Diffusion of Ta-site Pt via Ta vacancies in TaN (#187) (WC-type) was studied in r²SCAN, where its migration energy barrier Em parallel to the (0 0 1) plane equals 3.47 eV, its highest saddle-point energy for solute jumps equals 2.92 eV and its upper bound on the 3D migration barrier equals 4.24 eV.
Br migration by the interstitial mechanism in Si3N4 (β-phase, charge -1) was studied in RPA+ on HSE06's orbitals (remark: In this method r2SCAN's two structures are level within 0.03 eV, so they probably aren't its own minimum and saddle, and its own barrier may be higher; this method missed its lab check), where its activation energy for migration along [0 0 1] equals 0.01 eV.
F hopping between interstitial positions in GeO2 (α-quartz, +1 charge state) was studied in CCSD(T) embedded in RPA+ (remark: A doubles amplitude reaches 0.16, so one determinant may be a poor start; this method missed its lab check), where its activation energy for migration along [0 0 1] equals 1.45 eV.
Diffusion of Zn-site Ga via Zn vacancies in ZnO (-1 charge state) was studied in HSE, where its migration energy barrier Em parallel to the (0 0 1) plane equals 1.55 eV and its highest saddle-point energy for solute jumps equals 1.55 eV.
Ca hopping between interstitial positions in antiperovskite SnCa3O (#221) (ion charge: 2, path: the easiest) was studied in r²SCAN on a learned potential's paths, where its migration barrier Em equals 0.32 eV.
Pd hopping between interstitial positions in GaN (+2 charge state, unpaired electrons: 2) was studied in CCSD(T) embedded in RPA+ (remark: If the spin changes on the way, to 0 unpaired electrons, the barrier in r2SCAN could be as low as 0.41 eV; If the spin changes on the way, to 0 unpaired electrons, the barrier in HSE06 could be as low as 0.44 eV; The program warned of embedding_open_shell_cut; this method missed its lab check), where its energy barrier for diffusion within the (0 0 1) plane equals 0.71 eV.
Within r²SCAN, Zr hopping between interstitial positions in BN (zinc-blende, +2 charge state) (remark: this method missed its lab check) is found to have a three-dimensional diffusion barrier of 3.68 eV.
Within HSE, Al hopping between interstitial positions in GaP (+1 charge state) is found to have a three-dimensional migration energy of 1.32 eV.
Within HSE, Ca hopping between interstitial positions in HfO2 (monoclinic, +2 charge state) (remark: this method missed its lab check) is found to have an energy barrier for diffusion within the (-1 0 2) plane of 2.31 eV.
Within RPA+ on r²SCAN's orbitals, Ti hopping between interstitial positions in MgO (+2 charge state, unpaired electrons: 2) (remark: In r2SCAN a form with the displaced host atom further from the guest, or the host further rearranged, lies up to 0.2 eV below the lowest compact form; this method missed its lab check) is found to have a three-dimensional diffusion barrier of 1.00 eV.
Within HSE, N hopping between interstitial positions in Al2O3 (θ-phase, -1 charge state) (remark: this method missed its lab check) is found to have an activation energy for migration along [0 1 0] of 1.14 eV.
Zr hopping between interstitial positions in BeO (#186) (wurtzite, +4 charge state) was studied in r²SCAN (remark: In r2SCAN a form with the displaced host atom further from the guest, or the host further rearranged, lies up to 0.1 eV below the lowest compact form), where its three-dimensional migration energy equals 2.00 eV.
Within HSE, Ge hopping between interstitial positions in AlN (neutral) (remark: r2SCAN's value in the smaller cell, where this and the later corrections are taken, differs from the larger cell's by 0.27 eV; this method missed its lab check) is found to have an energy barrier for diffusion within the (0 0 1) plane of 1.13 eV.
Vacancy-mediated Pb self-diffusion in ZrPbO3 (#38) (ion charge: 2, path: the easiest) was studied in r²SCAN on a learned potential's paths, where its migration barrier Em equals 2.90 eV.
Within RPA+ on HSE06's orbitals, Cu migration by the interstitial mechanism in BAs (zinc-blende, charge +1) (remark: this method missed its lab check) is found to have a three-dimensional diffusion barrier of 1.12 eV.
Within HSE, B migration by the interstitial mechanism in InGaAs2 (P-4m2) (ordered zinc-blende, charge +1) is found to have a migration energy barrier Em parallel to the (0 0 1) plane of 1.10 eV.
S hopping between interstitial positions in Bi4Rh7S4 (#12) (path: the easiest) was studied in r²SCAN on a learned potential's paths, where its migration barrier Em equals 0.66 eV.
Within HSE, Ar hopping between interstitial positions in ordered Si0.5Ge0.5 (#216) (ordered zinc-blende, neutral) is found to have a three-dimensional migration energy of 1.44 eV.
Within RPA+ on HSE06's orbitals, Br hopping between interstitial positions in TiO2 (rutile, +1 charge state) (remark: this method missed its lab check) is found to have a three-dimensional diffusion barrier of 0.92 eV.
Within r²SCAN, Be hopping between interstitial positions in SnO2 (#136) (rutile, +2 charge state) is found to have a migration barrier Em in the [0 0 1] direction of 0.77 eV and an upper bound on the 3D migration barrier of 2.39 eV.
O migration by the vacancy mechanism in HfZr3O8 (I-42m) (charge: -2, path: the easiest) was studied in r²SCAN on a learned potential's paths, where its migration barrier Em equals 0.52 eV.
Ca hopping between interstitial positions in WCaO4 (#88) (ion charge: 2, path: the easiest) was studied in HSE06 on a learned potential's paths, where its migration barrier Em equals 0.41 eV.
Cu migration by the interstitial mechanism in Ga2O3 (β-phase, charge +2, unpaired electrons: 1) was studied in HSE (remark: this method missed its lab check), where its activation energy for migration along [0 1 0] equals 0.29 eV.
Within RPA+ on HSE06's orbitals, Ga hopping between interstitial positions in SiO2 (α-quartz, +3 charge state) (remark: this method missed its lab check) is found to have an activation energy for migration along [0 0 1] of 0.17 eV.